[HSE06 hybrid DFT] oxygen vacancy in amorphous InGaZnO₄ (cooling rate 3 K/ps), 168-atom sample no. 2 (remark: a learned potential made the glass; not checked against measurements; corrected for the glass's own relaxation): percolation barrier for migration, referenced to the deepest site, charge +2 = 1.67 eV
[r2SCAN meta-GGA] Σ73 (981)[-111] symmetric tilt grain boundary in fcc Al (remark: not checked against measurements; a lower structure may exist; may depend on the cell's size): work of separation from the relaxed surface energies of the pristine crystal = 1.79 J m⁻²
[scalar-relativistic ωB97M-V] an isolated pair of neutral S and Ir atoms, lowest electronic state found, relative to the separate atoms (remark: not checked against measurements; lacks spin-orbit coupling, which matters here): interaction energy ΔE_int at 1.6 Å = 1.420 eV, interaction energy ΔE_int at 1.8 Å = -2.876 eV, interaction energy ΔE_int at 2 Å = -4.178 eV
[transition-state theory on optB88-vdW//r2SCAN+rVV10] clean molybdenum (110) surface, reaction [C4H9S]* + GaCl3 → Cl* + [C4H9S]GaCl2* at a full inhibitor layer of butanethiol (bound by BuSH → C4H9S* + ½ H2; 5.9 per nm²), 1.54 nm² cell, gas at 10 Pa (remark: not checked against measurements; from a constrained structure, not a true saddle; the top may be a constrained point on the way into the layer; with estimated vibrations): activation energy for reaction out of the adsorbed state from the Arrhenius equation at 250 °C = 1.83 eV, log10[k(250 °C)/s⁻¹] for the adsorbed precursor state reacting = -5.6, lg(k_rev/s⁻¹), T = 250 °C = -7.4, log10 of the reaction probability at 250 °C = -18.1
[r2SCAN+rVV10] EtSH adsorbed on fluorinated monoclinic HfO2(-111), with 18.3 F per nm², coverage 0.76 per nm², intact (remark: the surface is metastable, as it has a lower form; a bond of the surface opens): E_def(surface) = 0.49 eV, adsorbate strain energy (distortion/interaction analysis) = 0.02 eV, E_int between the deformed adsorbate and surface = -1.46 eV, ΔE_c,nl on adsorption (nonlocal dispersion term) = -0.32 eV
[transition-state theory on HSE06-D3(BJ)//r2SCAN+rVV10] H-passivated Si(001)-(2×1) with +3.0% biaxial in-plane strain, reaction C (second layer) + Si (top layer) → C (top layer) + Si (second layer) (direct exchange between the top two layers; the two bonded atoms swap places directly, with no adatom or vacancy to help), 2.51 nm² cell (remark: not checked against measurements; a spin crossing wasn't calculated; a structure isn't fully relaxed; its electronic state is in doubt): log10(k/s⁻¹) at 400 °C = -6.2, log10(k/s⁻¹) at 600 °C = -1.6, log10(k/s⁻¹) at 800 °C = 1.2, log10(k/s⁻¹) at 1000 °C = 3.1
[transition-state theory on r2SCAN+rVV10] amorphous SiO₂ at a coverage of 4.1 OH/nm² after conversion of one O-H* site to O-Ru(CO)₃(tmm·H)* by Ru(tmm)(CO)₃ with no gaseous byproduct, reaction Ru(CO)3(tmm·H)* + H2 → RuH(CO)3* + tmm·H2, 1.45 nm² cell, gas at 10 Pa (remark: not checked against measurements; one patch of a glass that a learned potential made; the slab has a lower form): activation energy for reaction out of the adsorbed state from the Arrhenius equation at 250 °C = 1.16 eV, log10(A / s⁻¹) for the reaction from the adsorbed state at 250 °C = 11.9, log10[k(250 °C)/s⁻¹] for the adsorbed precursor state reacting = 0.8, lg(k_rev/s⁻¹), T = 250 °C = 5.6, E_a,des of the gaseous product at 250 °C (Arrhenius) = 0.43 eV, lg(A/s⁻¹), desorption of the gaseous product, T = 250 °C = 16.0
[LAK on r2SCAN geometries] amorphous oxide with a metal composition of In:Ga:Zn = 2:1:1, O atom (bonded to 2 Ga and 1 Zn at 1.79 to 2.00 Å), defect-free, quenched sample 7 (remark: such values missed their lab check; a learned potential made the glass): ¹⁷O quadrupolar coupling constant C_Q = 3.42 MHz
[DFT (PBEsol)] AlN(101̄0) fully covered with Al–NH₂ and N–H groups (one adsorbate per top-layer Al or N), band of the N-H stretch of weakly hydrogen-bonded NH bonded to three Al (one mode per cell) at the reacting site before the step N-H* + Hf(NEtMe)4 → N-Hf(NEtMe)3* + HNEtMe, 0.9 nm² cell (remark: not checked against measurements; rough, from few k-points): total in-plane IR intensity per cell (both components added) = 290 km/mol
[HSE06+rVV10 on r2SCAN+rVV10 geometries] Cs adatom on free-standing single-layer 1H-MoS₂ with a 21.8° tilt boundary of 5- and 7-fold rings containing Mo-Mo bonds (remark: the same calculation in r2SCAN+rVV10 missed its lab check): maximum binding energy over all sites, relative to the free atom (positive = bound) = 3.78 eV, transition-state energy relative to the isolated atom, for passage through the sheet = 3.22 eV, energy at the most stable site relative to an adatom on the pristine sheet = -1.60 eV, energy at the through-sheet saddle point with respect to an adatom on the defect-free sheet = 5.40 eV
[r2SCAN meta-GGA] As-doped wurtzite AlN (8.33% anion substitution), stress-free, Al48N44As4 cell: clamped static relative permittivity perpendicular to the c axis = 8.62, static dielectric constant along c at fixed strain = 10.81
[B3LYP-D4/C-PCM] the aqueous cleavage of the Ge-Ge bond of GeF3-GeH3 (a cluster model of germanium) by OH⁻, 3 further explicit waters, etchant at 1 mol/L, associative path (remark: this method missed its lab check; ωB97M-V's barriers for Ge and SiGe are far above those from measured etch rates): Gibbs free energy at 25 °C of the upper point relative to the lower point (points taken from the ωB97M-V barrier) = 160.2 kJ mol⁻¹
[optB88-vdW//rev-vdW-DF2] *CCHCH₂CC → *CCHCHCC + *H over Ru(0001) (remark: not checked against measurements): ΔE_rxn (species adsorbed separately) = -0.12 eV
[ωB97M-V/SMD//B3LYP-D4 with no outer waters] [GeCl(H₂O)₂]⁺(aq), trigonal pyramidal, singlet: HOMO energy = -10.334 eV, energy of the lowest unoccupied molecular orbital (which may be diffuse) = 0.589 eV, continuum solvation energy = -347.0 kJ mol⁻¹, molecular dipole moment referenced to the center of mass = 11.30 D
[PBE0-D3(BJ)] gas-phase reaction VMeCl3 → VCl3 + Me: V-C bond distance to the departing ligand in the reactant complex = 1.977 Å, total Mayer-Wiberg bond order to the leaving ligand = 0.96, relaxed force constant of the bond that breaks = 217 N/m, Bader charge of the leaving ligand in the reactant = -0.25 e, ΔE_elec for dissociation into unrelaxed fragments = 219 kJ mol⁻¹
[r2SCAN meta-GGA] amorphous In-Zn mixed oxide with a molar In-to-Zn ratio of 1:3, O atom (neighbours Zn at 1.96 Å (which has 4 O), In at 2.18 Å (6 O), In at 2.26 Å (6 O), In at 2.38 Å (6 O); 3.27 Å from the defect) at an O vacancy (charge 0; the missing O was bonded to 1 In and 3 Zn; nearest metals Zn at 1.8 Å, Zn at 1.8 Å, Zn at 1.8 Å, In at 2.2 Å and Zn at 3.1 Å) (remark: not checked against measurements; a learned potential made the glass; includes a lasting rearrangement of the glass; with the core hole its sign may differ): initial-state contribution to the O 1s binding energy shift from the average over O atoms in the defect-free film = -0.37 eV, O 1s binding energy shift in the initial-state approximation, relative to the same atom without the defect = -0.42 eV
[rev-vdW-DF2] P_S substitutional impurity in unsupported Janus monolayer WSSe with 2H structure: q at E_F = E_VBM + E_g/2 = -1 e
[PBE0-D3(BJ)/SMD//B3LYP-D4] aqueous F⁻ attack on cluster-modeled low-k organosilicate (Si(OSiH₃)₃-CH₃) with Si-C bond rupture, 3 further explicit waters, etchant at 1 mol/L, associative path (remark: this method missed its lab check; B3LYP-D4 and ωB97M-V disagree, so the saddle may be misplaced): ΔG‡ at 25 °C (maximum rise in G from the reactants or any prior minimum) = 195.0 kJ mol⁻¹, log₁₀(k_TST/s⁻¹) per bond (25 °C, [etchant] = 1 M) = -21.4
[PBE0-D3(BJ) on r2SCAN+rVV10 geometries] SiO₂ glass with six Si atoms per OH group (represented by Si₃₆O₇₅H₆), reaction Si-OH + HCl → Si-Cl + H2O of one molecule with one Si-OH bond, at one 1.62 Å bond picked as typical, with the attacked Si bonded to 4 O, and the leaving O to 1 H and 1 Si at an angle of 114° to the bond (remark: the same calculation in r2SCAN+rVV10 missed its lab check on reaction energies; the glass is a bond-switching model): reaction energy ΔE (from the isolated molecule and bare glass, byproduct released as gas, negative if favorable) = 0.24 eV
[r2SCAN+rVV10] freestanding (101)-oriented ZrO₂ thin film 8 cation layers thick, cut from the ferroelectric orthorhombic Pca2_1 phase, polar axis c, in-plane lattice relaxed, with areas as cut, with 1 × (OH⁻ added on the positive face and H⁺ added on the negative face) per 37 Å² cell (remark: not checked against measurements): cation layer 1 effective coordination number (layers numbered from the +P face) = 5.3, cation layer 2 effective coordination number (layers numbered from the +P face) = 6.9, cation layer 3 effective coordination number (layers numbered from the +P face) = 6.9, cation layer 4 effective coordination number (layers numbered from the +P face) = 6.7, cation layer 5 effective coordination number (layers numbered from the +P face) = 6.7, cation layer 6 effective coordination number (layers numbered from the +P face) = 6.8
[r2SCAN+rVV10] perovskite polymorph of SrTiO₃, (111) film at -3% biaxial strain, space group C2/m (remark: not checked against measurements): average bond length at the Sr sites = 2.686 Å, shortest bond distance involving strontium = 2.561 Å, effective coordination number (ECoN) of Sr = 11.2, maximum deviation of strontium from its ideal crystallographic position = 0.02 Å, average bond length at the Ti sites = 1.930 Å, shortest bond distance involving titanium = 1.923 Å
[HSE06-D3(BJ)//r2SCAN+rVV10 with a ωB97M-V cluster correction] Ge(100)-2×1 with the dangling bond of every dimer atom saturated by one H, etch step (*Ge)GeF3 + HF(g) → *GeH + GeF4(g) (HF breaking the last Ge-Ge back bond; once the site has reacted with 2 HF), 1.28 nm² cell (remark: not checked against measurements): initial-state adsorption energy E_ad (negative for binding) = -0.36 eV
[HSE06 on r2SCAN geometries] Ga₂O₃ (amorphous), Ga atom (with a share of the trapped electrons; neighbours O at 1.84, 1.89 and 1.94 Å; nearest metal Ga at 2.46 Å; 1.8 Å from the defect) at an O vacancy holding one H (charge -1; as H on metal; the missing O was bonded to 3 Ga; nearest metals Ga at 1.3 Å, Ga at 1.8 Å, Ga at 2.5 Å, Ga at 3.0 Å and Ga at 3.1 Å) (remark: such values missed their lab check; a learned potential made the glass; metals trap two of the electrons, and in HSE06 such forms are almost never as stable as charge +1): NQCC C_Q for Ga-71 = -33.0 MHz, η (EFG) = 0.18
[r2SCAN+rVV10] a 3-atom Ni cluster on monolayer 1T-SnS2, lowest form found, including any reaction with the surface (remark: an atom lies within the surface; it reacts with the surface, and a lower structure may well be missing): closest Ni···Ni contact within the cluster = 2.36 Å, shortest adsorbate–S(surface) distance = 2.14 Å, Q_Bader of the cluster = 0.82 e, net spin magnetisation of the cluster by Hirshfeld partitioning = 0.0 μ_B, cluster adhesion energy referenced to the unrelaxed gas-phase cluster in its supported shape (positive means bound) = 9.46 eV
[ωB97M-V/SMD//B3LYP-D4] TS2 (aqueous Si–Ge cleavage by HF₂⁻, SiH₂(OH)-Ge(GeH₃)₃ cluster model of SiGe), 3 further explicit waters, etchant at 1 mol/L, associative path; at this point: Si-Ge breaks (remark: the vibrations don't confirm a saddle): Si(central)–Ge(leaving) Wiberg index = 0.27, IAO partial charge of the central Si = 1.34 e, IAO charge q(Ge) of the leaving atom = -0.39 e
[transition-state theory on HSE06-D3(BJ)//r2SCAN+rVV10] OH-terminated amorphous Ta₂O₅ (4.7 OH nm⁻²), reaction O-H* + MoOF4 → O-MoOF3* + HF, 1.27 nm² cell, gas at 10 Pa (remark: r2SCAN+rVV10 missed its lab check on sticking probabilities; a lower path may exist; a proton moves first, over the path's highest saddle; includes a surface proton's move; one patch of a glass that a learned potential made; the slab has a lower form; with estimated vibrations): log10 of the site-normalised net rate (s⁻¹) at 150 °C, parallel reactions not considered = 4.3, log10 of the site-normalised net rate (s⁻¹) at 250 °C, parallel reactions not considered = 4.2, log10 of the site-normalised net rate (s⁻¹) at 350 °C, parallel reactions not considered = 4.2, log10 of the site-normalised net rate (s⁻¹) at 450 °C, parallel reactions not considered = 4.2
[PBEsol ΔSCF on r2SCAN+rVV10 geometries] β-Si3N4(0001) with 6.0 NH2 and 6.0 NH per nm², surface N atom (bonded to 2 H and Si, and to Nb of the adsorbate; donating an H bond to N; 0.1 Å above the adsorbate-free surface's top heavy atom) beside intact adsorbed NbCl5, coverage 0.67 per nm² (remark: its lab check passed, but had no case like this): N 1s XPS binding energy referred to the vacuum level of the surface before adsorption and calibrated to a single measured peak = 402.64 eV, N 1s BE shift from the substrate signal = 2.09 eV
[r2SCAN+rVV10] wurtzite Ga0.75Sc0.25N with La on 12.5% of the cation sites, stress-free, one quasi-random Ga30Sc12La6N48 cell (remark: not checked against measurements): longitudinal wave velocity along the c axis at constant electric displacement = 6.51 km/s
[PBE0-D3(BJ)//ωB97X-D3(BJ)] gaseous PdO2, name: palladium dioxide (remark: the singlet is spin-contaminated, so the true gap may differ much; a ground state's spin is unsure): electronic energy difference (singlet minus triplet) = 0.09 eV
[HSE06 hybrid DFT] self-trapped holes (a peroxide at charge +2) in amorphous In-Zn oxide (In:Zn = 1:1) (remark: a learned potential made the glass; not checked against measurements, and a related check on crystals missed): standard deviation σ of the defect transition level between charge states +2 and 0, over sites at the VB top = 0.25 eV, standard deviation among valence-band-edge sites of the +2/0 charge-state transition level referenced to the valence band maximum = 0.23 eV
[PW6B95-D3(BJ)//ωB97X-D3(BJ)] the gas-phase reaction H2O + cyclo[OSiH2OSiH2OSiH2] → HOSiH2OSiH2OSiH2OH, second reactant: a molecular model of a siloxane ring of three Si; surface modeled: silica (remark: not checked against measurements): enthalpy change of the reaction at 298 K = -16.8 kJ mol⁻¹
[r2SCAN+rVV10] clean copper (111) surface, HfCl4 adsorbed on a full inhibitor layer of 1,2,4-triazole (bound by triazole → C2H2N3* + ½ H2; 5.4 per nm²), less one molecule per cell,, 1.48 nm² cell (remark: the inhibitors move aside, over an unknown barrier): d(Cl_ads–Cu_surf), shortest = 2.43 Å, minimum interatomic distance between Hf of the adsorbed molecule and N of the inhibitor layer = 2.33 Å, Hf height of the precursor above the pristine layer's top heavy atom = 0.8 Å, net Bader charge on the adsorbed molecule = -0.01 e